Simulation summary

| formula | space group | system | method | remark | calculated band gap [eV] | experimental value |
|---|---|---|---|---|---|---|
| Sc5SiTe4 | I4/m, tetragonal | biaxial ε∥ = +4.5%, (001) plane | HSE06 | - | 0.00 | - |
| ScInGaAlAs4 | Pm, monoclinic | pressurized to 2 GPa | PBE0 | - | 2.16 | - |
| Cs2YScSe4 | P-3m1, trigonal | - | r2SCAN | - | 1.97 | - |
| MgMn2Hg2Te5 | Cm | - | PBEsol+DMFT | - | 1.02 | - |
| MoAs2 | C2/m, monoclinic | biaxial ε∥ = +2%, (010) plane | HSE06 | - | 0.00 | unstrained MoAs2 (C2/m): band gap = 0 eV (a metal, no gap) |
| KH2PO3S | Cm, monoclinic | under biaxial strain of +3% in the (001) plane, other dimensions fixed | vdW-DF | - | 4.27 | - |
| MgGeP2 | I-42d | +3% biaxial strain in the (001) plane, other dimensions held | HSE12 | - | 2.32 | unstrained MgGeP2 (sphalerite, F-43m): band gap = 2.0 eV |
| Ba2SrWO6 | C2/m, monoclinic | biaxial ε∥ = +0.75%, (010) plane | r2SCAN+rVV10 | - | 3.19 | - |
| CaY2ZrO6 | R3, rhombohedral | +6.75% [0001]/[11-20] shear strain | HSE06 | - | 6.24 | - |
| CaMgPd2Si2 | P-3m1 | +0.5% uniaxial strain along [11-20] | PBEsol | - | 0.00 | - |
| V4Pd4AgAu3 | C2 | -0.5% biaxial strain in the (001) plane | PBEsol | doubtful | 0.00 | - |
| Al4PAs3 | Amm2, orthorhombic | - | optB88-vdW | - | 1.49 | - |